DFT results

[DFT (PBEsol)] ScTiRuFe (F-43m, no. 216): K0 = 176 GPa
[DFT (PBEsol)] TiWC (I41md, no. 109): K0 = 241 GPa
[DFT (PBEsol)] Li2Ba2SbAs (P-6m2, no. 187): K0 = 36 GPa
[PET-OMAD-S (machine-learned potential)] RbLuO2 (P63/mmc, no. 194): K0 = 99 GPa
[PET-MAD-S 1.6 (machine-learned potential)] Ti2MoAl (Ama2, no. 40): K0 = 130 GPa
[PET-OMat-S (machine-learned potential)] In3GaSb4 (I-42m, no. 121): K0 = 37 GPa
[DFT (PBEsol)] ZnGaAlS3O (P1): K0 = 60 GPa
[HSE06 hybrid DFT] AlPt2Si2 (C2/m, no. 12): K0 = 165 GPa
[DFT (PBEsol)] Mg2Ag6B (Fm-3m, no. 225): K0 = 102 GPa
[PET-OMat-S (machine-learned potential)] Ag2GeSSe2 (Cmc21): K0 = 44 GPa
[DFT (PBEsol)] Ag2ZnSiSe2S2 (Pc, no. 7): K0 = 65 GPa
[PET-OMat-S (machine-learned potential)] Zn3InAlS6 (R3): K0 = 43 GPa
[DFT (PBEsol)] Ti4TaIr3 (I4/mmm, no. 139): K0 = 227 GPa
[DFT (PBEsol)] AgAcPH (P4/nmm, no. 129): K0 = 77 GPa
[HSE06 hybrid DFT] CsRb2BiF6 (R3, no. 146): K0 = 22 GPa
[DFT (PBEsol)] KGaO2 (P63/mmc, no. 194): K0 = 118 GPa